| Compound | Symmetry | System | Functional | Result |
|---|---|---|---|---|
| Nb2Mo3(001) surface | C2/m | thickness t = 13.7 Å | PET-OMat-S (machine-learned potential) | surface energy per unit area 2.70 J/m2 |
| HfNiSi2 | Pmn21 | - | DFT-PBEsol | a-axis length 3.837 Å; lattice parameter b 5.615 Å; unit cell dimension c 5.120 Å; theoretical density 8.832 g/cm³; ⟨d_NN⟩ 2.437 Å; minimum nearest-neighbour distance 2.349 Å |
| ordered Ga0.5Al1.5O3 | R3 | neutral vacancy on the Al sublattice (site 1 of 3), periodic cell with 40 atoms | DFT-PBE | average outward relaxation of the first-neighbor shell around the defect 0.166 Å; maximum change in position of a host atom 0.198 Å |
| InGa4As2P3 | P1 | - | GFN1-xTB (tight binding) | Voigt–Reuss–Hill shear modulus 33.57 GPa; Young's modulus (Voigt–Reuss–Hill average) 86.30 GPa; maximum zone-centre phonon frequency ω_max of the modelled cell 341.8 cm-1; E_mix (ref. InGa4As5 and InGa4P5, both I-4) -21.01 meV/atom; ν (Hill average) 0.285; empirically predicted hardness H_V 5.069 GPa |
| Ag2CuIn | P3m1 | - | PET-OMAD-S (machine-learned potential) | softest optical mode frequency at q = 0 (negative if unstable) 53.54 cm-1 |
| cesium tetrabromozincate | Pnma | Te-on-Br substitution (site 3 of 3), substituted fraction x = 1/16 | HSE06@PBE | computed maximum gap around the Fermi energy 1.961 eV; computed E_gap (HOMO-LUMO) 1.361 eV; total magnetic moment per cell 1 Bohr magnetons; max. atomic spin moment m_s 0.346 Bohr magnetons |
| KLaCl4 | R-3m | neutral vacancy on the Cl sublattice (10-fold site), periodic cell with 24 atoms | DFT-PBE | total magnetic moment per cell 1 Bohr magnetons; max. atomic spin moment m_s 0.140 Bohr magnetons |
| CdBi2O6 | Pmn21 | - | DFT (r2SCAN) | formation energy from the elements -0.89 eV per atom |